{"formula": "amorphous mixed oxide of indium, gallium and zinc in the atomic proportions 1:1:4", "case": "Zn atom (bonded to 3 O and 1 H; to 4 O without the defect; 1.77 Å from the defect) at an O vacancy holding one H (charge +1; as H on metal; the missing O was bonded to 1 In, 1 Ga and 2 Zn; nearest metals Ga at 1.9 Å, Zn at 2.0 Å, In at 2.5 Å, Zn at 2.6 Å and Zn at 3.3 Å)", "xc": "HSE06 on r²SCAN geometries", "remark": "such values missed their lab check; a learned potential made the glass", "⁶⁷Zn quadrupole coupling C_Q (eQV_zz/h) [MHz]": 19.6}
{"formula": "aqueous-phase reaction of F⁻ with SiH(OH)2–OSiH3 (HSQ cluster model) that breaks the Si–O bond", "case": "plus 3 explicit H2O, etchant conc. 1 M, proceeding associatively", "xc": "LC-ωPBE-D3(BJ)/SMD//B3LYP-D4", "remark": "this method missed its lab check", "Δ‡G at 25 °C (greatest increase from the reactants or any preceding local minimum) [kJ/mol]": 62.9, "log10 of the per-bond transition state theory rate in s⁻¹ at 25 °C in 1 M etchant": 1.8}
{"formula": "Zn/Mo co-substituted GaN in the layered hexagonal phase, kept flat, with cation-site fractions of 6.25% and 2.08%, respectively", "case": "relaxed lattice parameters and positions (zero stress), one Ga44Zn3MoN48 SQS, no configurational averaging", "xc": "DFT (r2SCAN)", "remark": "not checked against measurements", "energy above the wurtzite phase [meV per formula unit]": 434.4}
{"formula": "an isolated pair of neutral Se and Au atoms", "case": "lowest electronic state found, the interaction energy over the bare nuclei's repulsion", "xc": "scalar-relativistic r²SCAN", "remark": "not checked against measurements", "screening function at r = 1.4 Å": 0.00114, "screening function at r = 1.5 Å": 0.000724, "screening function at r = 1.6 Å": 0.000427, "screening function at r = 1.8 Å": 7.44e-05, "screening function at r = 2 Å": -8.8e-05, "screening function at r = 2.2 Å": -0.000151}
{"formula": "densified vitreous SiO2", "case": "reaction Si-O + H2O → Si-OH + H-O of one molecule with one Si-O bond, attack on Si bonded to 4 O, cleaving one typical 1.63 Å bond to O that bridges 2 Si at 131°", "xc": "r²SCAN on r²SCAN+rVV10 geometries", "remark": "barely checked against measurements; the glass is a bond-switching model; probably about 0.2 eV too low, to judge by coupled cluster on molecules; the attacked bond doesn't fully break", "transition-state energy relative to the gas-phase molecule and pristine glass [eV]": 1.83}
{"formula": "gas-phase dissociation CoCl2(PMe3) → CoCl2 + PMe3", "xc": "PBE0-D3(BJ)//ωB97X-D3(BJ)", "remark": "not checked against measurements", "BDE at 0 K [eV]": 1.44}
{"formula": "Ru (ruthenium)", "sg": "#194", "case": "unsupported (0001) film with a thickness of 2.99 nm, made, 14 ML, T = 300 K, I ∥ [1-100]", "xc": "DFT (r2SCAN)", "remark": "not checked against measurements", "width-normalized ballistic conductance at ΔEF = -0.2 eV [G₀/nm]": 55.0, "width-normalized ballistic conductance at ΔEF = -0.1 eV [G₀/nm]": 55.0, "width-normalized ballistic conductance at ΔEF = +0.1 eV [G₀/nm]": 57.4, "width-normalized ballistic conductance at ΔEF = +0.2 eV [G₀/nm]": 56.9}
{"formula": "acetylacetone (enol) adsorbed on fluorinated β-Ga2O3(010), with 2.9 terminal F and 8.7 bridging F per nm²", "case": "coverage 0.73 per nm², intact", "xc": "r²SCAN+rVV10", "remark": "the surface is metastable, as it has a lower form", "deformation energy of the substrate [eV]": 0.69, "distortion energy of the adsorbate, E_dist,ads [eV]": 0.16, "adsorbate-surface interaction energy E_int at the adsorbed geometry [eV]": -2.91, "nonlocal correlation contribution to the adsorption energy (dispersion) [eV]": -0.45}